Simulation summary

TiMo3S6Te2 [#156] / HSE06+D3(BJ) / V/N 18.5 Å³/atom